AuNi2Y3 (P4/mmm) (lattice fixed to that of Y3Ni2Cu) was studied in PBEsol+DMFT, where its largest long-lived d-shell local moment in the paramagnetic state equals 0.064 μ_B, its largest instantaneous d-shell moment m_inst equals 1.008 μ_B and its mass enhancement factor equals 1.129.

Heusler SnCo2Mn ((001) in-plane biaxial strain of -1.5%) was studied in PBEsol+DMFT, where its largest long-lived d-shell local moment in the paramagnetic state equals 3.522 μ_B and its largest instantaneous d-shell moment m_inst equals 3.678 μ_B.

Within PBEsol+DMFT, Heusler GaRu2Nb is found to have a largest long-lived d-shell local moment in the paramagnetic state of 0.042 μ_B, a largest instantaneous d-shell moment m_inst of 1.469 μ_B and a mass enhancement factor of 1.053.

Within PBEsol+DMFT, CdMnSe2 (R-3m) (lattice fixed to that of MnHgSe2) is found to have a largest long-lived d-shell local moment in the paramagnetic state of 3.340 μ_B and a largest instantaneous d-shell moment m_inst of 3.567 μ_B.

Within PBEsol+DMFT, VIr (Pm-3m) is found to have a largest long-lived d-shell local moment in the paramagnetic state of 0.877 μ_B, a largest instantaneous d-shell moment m_inst of 2.027 μ_B and a mass enhancement factor of 1.551.

Mn2SrAs2 (P-3m1) was studied in PBEsol+DMFT (remark: not the ground state), where its largest long-lived d-shell local moment in the paramagnetic state equals 3.065 μ_B and its largest instantaneous d-shell moment m_inst equals 3.336 μ_B.

WVSe3Te (P3m1) (on the lattice of WMoSe3Te) was studied in PBEsol+DMFT, where its largest long-lived d-shell local moment in the paramagnetic state equals 0.804 μ_B, its largest instantaneous d-shell moment m_inst equals 2.029 μ_B and its mass enhancement factor equals 1.596.

Within PBEsol+DMFT, Cu2CaO3 (Pmmn) is found to have a largest long-lived d-shell local moment in the paramagnetic state of 0.820 μ_B and a largest instantaneous d-shell moment m_inst of 0.929 μ_B.

TiTa5C6 (P-3m1) was studied in PBEsol+DMFT, where its largest long-lived d-shell local moment in the paramagnetic state equals 0.048 μ_B, its largest instantaneous d-shell moment m_inst equals 1.508 μ_B and its mass enhancement factor equals 1.015.

Within PBEsol+DMFT, ZrNiB4 (Cmmm) is found to have a largest long-lived d-shell local moment in the paramagnetic state of 0.075 μ_B, a largest instantaneous d-shell moment m_inst of 1.073 μ_B and a mass enhancement factor of 1.143.

Within PBEsol+DMFT, Ni4CaO8 (R-3m) (uniaxial [0001] strain of -1.5%) is found to have a largest long-lived d-shell local moment in the paramagnetic state of 1.768 μ_B and a largest instantaneous d-shell moment m_inst of 1.836 μ_B.

Within PBEsol+DMFT, ZnMn3S2Te2 (Pm) is found to have a largest long-lived d-shell local moment in the paramagnetic state of 4.825 μ_B and a largest instantaneous d-shell moment m_inst of 4.843 μ_B.